Computed values

With HSE06 hybrid DFT, we obtain for a complex of a Zn-site vacancy and a H interstitial (V_Zn–H_i) in InGaZnO4 (IGZO) in P2/m (with its cations ordered, net spin 1 μB at charge 0 and 0 μB at charge -1) (remark: one charge is never the lowest (negative U); such values missed their lab check) an effective phonon energy (charge 0, along the 0/-1 configuration coordinate) of 22 meV, a relaxation energy (charge -1, from the geometry of charge 0) of 1.50 eV, a Huang Rhys factor (charge -1, from the geometry of charge 0) of 44, an effective phonon energy (charge -1, along the 0/-1 configuration coordinate) of 31 meV and an emission width at 0 K (electron capture at charge 0) of 0.45 eV.

Calculations on a Sr-for-Hf substitution (Sr_Hf) in monoclinic hafnia in P21/c (net spin 0 μB at charge 0 and 1 μB at charge -1, in a metastable form at charge -1) with DD-r²SCAN (remark: one charge is never the lowest (negative U); one vibration describes it poorly; such values missed their lab check) yield an effective phonon energy (charge 0, along the 0/-1 configuration coordinate) of 72 meV, a Huang Rhys factor (charge -1, from the geometry of charge 0) of 99 and an effective phonon energy (charge -1, along the 0/-1 configuration coordinate) of 42 meV.